compound, symmetry, system, method, remark, result
polar orthorhombic (Pca21) Hf0.5Zr0.5O2 with Dy on 12.5% of the cation sites and compensating vacancies on 3.12% of the O sites, -, "stress-free, one quasi-random Hf14Zr14Dy4O62 cell", r2SCAN, not checked against measurements, lattice parameter a 5.277 Å; unit-cell parameter b 5.092 Å; c lattice parameter 5.143 Å
"Pca2_1 ZrO2:(Al,Gd) with 3.12% Al and 3.12% Gd on the cation sublattice and 1.56% charge-compensating V_O on the O sublattice", -, "stress-free, one Zr30AlGdO63 SQS, homogeneous ferroelectric reversal, oxygen shifting across the cation planes via the Pbcm phase", r2SCAN+rVV10, -, "average anion displacement during polarization switching, measured against the cations 0.755 Å; effective charge of an anion over its travel -2.00 e"
GaInO4Zn, P2/m, "complex formed by a vacancy on the In sublattice and an Al-for-Zn substitution (V_In–Al_Zn), Ga and Zn ordered in rows, charge -1, spin 1/2, on the In site with 6 O at a mean 2.19 Å, about Cs symmetry, nucleus: In with 6 O at 2.10 to 2.28 Å, 2.22 Å from the atom with the most spin, mean of 2 alike", r2SCAN on HSE06 geometries, -, C_Q(¹¹⁵In) 140 MHz; spin density integrated over the atom's Voronoi cell -0.006 electrons
reaction RuO(chd)* → Ru(chd)* + O* on Ru(0001), -, "chd: 1,3-cyclohexadiene", r2SCAN+rVV10//rev-vdW-DF2, this method puts whole depositions too far uphill, reaction energy with each species adsorbed separately -0.20 eV
pristine Ir(111) surface, -, "reaction F* + H* → HF (ligand's removal by adsorbed hydrogen; following HF → F* + H*), 1.02 nm² slab cell", r2SCAN+rVV10, not checked against measurements, "activation energy from the start of the reaction path 0.61 eV; energy barrier of the reverse surface reaction, from adsorbed products 0.53 eV"
HfO2/SiO2 on Si(001) (model 2), -, O atom (bonded to 2 Si at 1.64 to 1.65 Å with an angle of 133°; 2.6 Å into the amorphous SiO2 from the Si/SiO2 interface at the channel's upper face) in a stack, HSE06, one small model of the interface, ground-state O partial charge from intrinsic atomic orbitals -0.92 e
K + Ti system (two neutral atoms in free space), -, "lowest state identified, atoms colliding head-on, vs. initial relative kinetic energy", scalar-relativistic LDA, not checked against measurements, minimum internuclear distance at a collision energy of 1000 eV 0.4773 Å; minimum internuclear distance at a collision energy of 3000 eV 0.3152 Å
gaseous Rh(O2CH), -, name: (formato)rhodium, ωB97M-V//ωB97X-D3(BJ), -, change in cation energy upon geometry optimization from the neutral structure -0.57 eV
SiH3Cl adsorbed on Mo/Si-terminated tetragonal MoSi2(110), -, -, rev-vdW-DF2, this method missed its lab check on binding energies, free energy of adsorption with harmonic vibrational contributions at 200 °C and 10 Pa -0.40 eV; free energy of adsorption with harmonic vibrational contributions at 300 °C and 10 Pa -0.16 eV; free energy of adsorption with harmonic vibrational contributions at 400 °C and 10 Pa 0.08 eV
gaseous Hf(OH), -, name: hydroxohafnium, ωB97M-V without VV10//ωB97X-D3(BJ), not checked against measurements, mean electronic polarisability at zero frequency 13.9 Å3
the gas-phase dissociation CoO(OH)⁺ → Co(OH)⁺ + O, -, -, ωB97M-V//ωB97X-D3(BJ), "not checked against measurements; unsure, as CCSD(T) disagrees; a ground state's spin is unsure; spin-contaminated", ΔE_diss(0 K) 1.71 eV
reaction CrH(g) + e⁻ → Cr⁺(g) + H⁻(g) + e⁻, -, -, CCSD(T)//ωB97X-D3(BJ), not checked against measurements, thermochemical threshold at 0 K 8.28 eV